First-principles data

Calculations on a neutral Si interstitial in Ge3Si4C3 (space group Cm) (30-atom cell) with SOGGA yield a mean density of states in a window of roughly ±0.4 eV centred on E_F of 0.118 states/eV per atom. With r2SCAN+D3(BJ), we obtain for a sulfur substitutional on tellurium (site 1 of 3) in monoclinic ZrTe₃ (space group P2₁/m) (1 of 24 replaced) a mean density of states in a window of roughly ±0.4 eV centred on E_F of 0.239 states/eV per atom. Calculations on Bi substituting for Ga in Ti2GaN (space group P63/mmc) (1 in 8) with hybrid DFT (HSE06) yield a mean density of states in a window of roughly ±0.4 eV centred on E_F of 0.327 states/eV per atom. With MS1, we obtain for hexagonal BaSi₂ (space group P6/mmm) a mean density of states in a window of roughly ±0.4 eV centred on E_F of 0.503 states/eV per atom. With DFT (r2SCAN), we obtain for tetragonal CaCd₂SbBr₃ (space group P4/mmm) a mean density of states in a window of roughly ±0.4 eV centred on E_F of 0.230 states/eV per atom. Calculations on a neutral H interstitial in RuPt2 (space group I4/mmm) (27-atom cell) with AM05 yield a mean density of states in a window of roughly ±0.4 eV centred on E_F of 1.325 states/eV per atom. Calculations on Mn substituting for Pt in Pt3Al (space group Pm-3m) (1 in 24) with DFT (r2SCAN) yield a mean density of states in a window of roughly ±0.4 eV centred on E_F of 0.515 states/eV per atom, a spin polarization near E_F of 9.94 %, a net spin magnetic moment per cell of 4.46 μ_B and a maximum local spin moment of 3.999 μ_B. Calculations on a neutral rhodium antisite on the antimony site in tetragonal LaRhNiSnSb (space group P4/nmm) (30-atom simulation cell) with DFT (r2SCAN) yield a mean density of states in a window of roughly ±0.4 eV centred on E_F of 0.629 states/eV per atom. With DFT (PBEsol), we obtain for monoclinic Ba₆Au₃Cu₉Zn₂As₁₀ (space group P2) (dopants far apart) a mean density of states in a window of roughly ±0.4 eV centred on E_F of 0.312 states/eV per atom. Calculations on Pd substituting for Rh (site 1 of 2) in RhAl2 (space group P-62m) (5.56% Pd) with DFT (PBEsol) yield a mean density of states in a window of roughly ±0.4 eV centred on E_F of 0.307 states/eV per atom. With HISS, we obtain for monoclinic Ca₂La₂Ag₈Si₇Ge (space group Cm) (intermediate pair) a mean density of states in a window of roughly ±0.4 eV centred on E_F of 0.218 states/eV per atom. Calculations on hexagonal Zr₆GaAl (space group P6̄m2) with DFT (LDA) yield a mean density of states in a window of roughly ±0.4 eV centred on E_F of 0.909 states/eV per atom.